DFT results

CaMgS2 (No. 59); DFT-r2SCAN; density 2.62 g cm⁻³; decomposition energy (negative if stable) 35 meV atom⁻¹; cohesive energy per atom 4.46 eV atom⁻¹
NaCa3CeV3O13 (No. 4); r2SCAN+U; density 3.76 g cm⁻³; decomposition energy (negative if stable) 25 meV atom⁻¹
Ba3SrZr2Nb2O12 (No. 148), point defect V_Zr^{0}, Zr-rich growth conditions; DFT-r2SCAN; formation energy 0.51 eV
MoO3 (No. 43); DFT-r2SCAN; K0 31 GPa
Li3CuGa4Si8O24 (C2), (10-2) surface; DFT-r2SCAN; surface energy γ 1.33 J m-2
Ta5ReSi2 (P-4m2); DFT-r2SCAN; formation energy -0.39 eV atom⁻¹
LuY2CuO6 (No. 67); DFT-r2SCAN; formation energy -2.99 eV atom⁻¹
Na3Y7Ge2S8 (No. 1); HSEsol; calculated band gap 0.63 eV